Calculated properties

Ni2Pt3MnFe2 (space group Pmmm, no. 47) by PBEsol (remark: not the ground state) → mass density 13.98 g cm⁻³, ⟨dNN⟩ 2.617 angstrom, length of lattice vector a 3.745 angstrom, b lattice parameter 3.759 angstrom, c 7.332 angstrom, average distance from the Mn site to its 12 nearest neighbors 2.628 angstrom